DFT results

Compound & Symmetry & System & Theory & Remark & Quadrupole coupling eQVzz/h of ¹⁴N [MHz] & Net spin on the atom (in its Voronoi cell) [electrons] \\
\hline
beta-Si$_{3}$N$_{4}$ & P6$_{3}$/m, #176 & H interstitial (H$_{\mathrm{i}}$), charge 0, spin 1/2, about C3h symmetry, nucleus: N with 3 Si at 1.74 Å, 2.44 Å from the atom with the most spin, mean of 3 alike & r²SCAN on HSE06 geometries & this charge is never the stable one & -2.25 & 0.047 \\